Computed values

Task: estimate the rigid-ion Morse (force field) result for Mg₃ZnO₄ in #47.
Answer: volume 9 Å³ per atom